| Crystal | System | Method | Remark | Result |
|---|---|---|---|---|
| clean (0001) face of Al₂O₃ in the alpha phase | C atom (bonded to 3 H and C; one of 4 alike) of intact adsorbed Zr(NEtMe)4, 0.73 nm⁻² coverage | HSE06 ΔSCF on r2SCAN+rVV10 geometries | not checked against measurements | C 1s chemical shift with respect to C bonded to 3 H and C in TEMAZ vapor -0.19 eV |
| bare amorphous HfO2 | C atom (in C5H7O2; bonded to H and 2 C) of reacted acetylacetone (enol) (split into C5H7O2 (on Hf) and H (on O)), coverage 0.84 per nm² | r2SCAN ΔSCF on r2SCAN+rVV10 geometries | not checked against measurements; one small patch, and a learned potential made the glass; other products may be lower | C 1s core-level shift (CLS) referenced to the C with H and 2 C as bonded neighbors in an isolated Hacac molecule 0.18 eV; initial-state part of the C 1s shift (relative to C bonded to H and 2 C in gaseous Hacac) 1.42 eV; final-state (screening) part of the C 1s shift (relative to C bonded to H and 2 C in gaseous Hacac) -1.24 eV |
| α-cristobalite SiO2(101) with 4.9 single silanols per nm² | C atom (in C7H9MgO3; bonded to O and 3 C) of the adsorbed product of the step O-Mg(EtCp)* + O3 → O-Mg(EtCpO3)* (earlier: Mg(EtCp)2 binds at O-H and loses EtCp as EtCpH), coverage 0.61 per nm² | r2SCAN ΔSCF on r2SCAN+rVV10 geometries | not checked against measurements; the product may have lower forms | core-level C 1s binding-energy shift (relative to C bonded to 3 C and Mg in gaseous Mg(EtCp)2) 1.44 eV; initial-state part of the C 1s shift (relative to C bonded to 3 C and Mg in gaseous Mg(EtCp)2) 1.69 eV; final-state (screening) part of the C 1s shift (relative to C bonded to 3 C and Mg in gaseous Mg(EtCp)2) -0.25 eV |
| adsorbate-free Si(111) (2×2) surface with adatoms and rest atoms | C atom (in C3H9Si; bonded to 3 H and Si; one of 3 alike) of reacted SiMe3Cl (split into C3H9Si (on Si) and Cl (on Si)), 0.65 nm⁻² coverage | HSE06 ΔSCF on r2SCAN+rVV10 geometries | not checked against measurements; the real surface's full reconstruction is left out; other products may be lower | C 1s XPS chemical shift vs. C bonded to 3 H and one Si in gas-phase TMCS -1.54 eV |